First-principles data

Task: estimate the r2SCAN result for LaMg$_{2}$InSn (space group I4mm).
Answer: field gradient Vzz (La) 4.71 ×10²¹ V/m², field gradient's asymmetry (La) 0.00, quadrupole coupling size (La) 23.5 MHz, highest NQR line (La) 5.03 MHz, field gradient Vzz (Mg) -0.49 ×10²¹ V/m² and field gradient's asymmetry (Mg) 0.83

Task: estimate the r2SCAN result for Sc$_{4}$InSnN (space group Cmcm).
Answer: field gradient Vzz (In) -2.13 ×10²¹ V/m², field gradient's asymmetry (In) 0.01, quadrupole coupling size (In) 39.8 MHz, highest NQR line (In) 6.64 MHz, field gradient Vzz (Sn) -4.00 ×10²¹ V/m² and field gradient's asymmetry (Sn) 0.02